First-principles data

Sn3CdSe4 in R-3m, no. 166 (R3m-ordered, unlike-pair fraction 25%) was studied in SOGGA (remark: doubtful: it includes the strain energy of another functional's geometry), where its formation energy per atom equals -0.43 eV per atom.

Mn2Ag2NiO6 in R-3, no. 148 was studied in r2SCAN meta-GGA (remark: not the ground state), where its formation energy per atom equals -1.38 eV per atom.

TlGaFe6 in P4/mmm, no. 123 was studied in r2SCAN meta-GGA, where its formation energy per atom equals 0.14 eV per atom.

Within SCAN+rVV10, Nb2Pt3S8 in P-3m1, no. 164 is found to have a formation energy per atom of -0.72 eV per atom.

RuFeNb6 in Pm-3, no. 200 was studied in PET-OMat-S (machine-learned potential), where its formation energy per atom equals -0.08 eV per atom.

SnOs2Zr in Fm-3m, no. 225 was studied in RPA@r2SCAN, where its formation energy per atom equals -0.30 eV per atom.

Within r2SCAN meta-GGA, Pt3BiSb2 in Cmcm is found to have a formation energy per atom of -0.38 eV per atom.

LaSeO in Cmce, no. 64 was studied in vdW-DF, where its formation energy per atom equals -2.76 eV per atom.

Within DFT-LDA, AuPt3 in Cmmm, no. 65 is found to have a formation energy per atom of 0.05 eV per atom.

Al5Cu3NiPt in Cm, no. 8 was studied in DFT (PBEsol), where its formation energy per atom equals -0.48 eV per atom.

MgAu5Hg2 in I4/mmm was studied in DFT (PBEsol), where its formation energy per atom equals -0.18 eV per atom.

CoRu3Zr2Si2Ge in Amm2, no. 38 was studied in HSE06 hybrid DFT, where its formation energy per atom equals -0.66 eV per atom.

Within PET-MAD-S 1.6 (machine-learned potential), ZnSn2PbS4 in P4mm, no. 99 is found to have a formation energy per atom of -0.49 eV per atom.

ZnNbNO in P4/nmm, no. 129 was studied in DFT-LDA, where its formation energy per atom equals -1.02 eV per atom.

MnIn3Mg2S8 in R-3m, no. 166 was studied in SevenNet-l3i5 (machine-learned potential), where its formation energy per atom equals -0.79 eV per atom.

TiCd6O8 in Fm-3m, no. 225 was studied in DFT (PBEsol), where its formation energy per atom equals -1.45 eV per atom.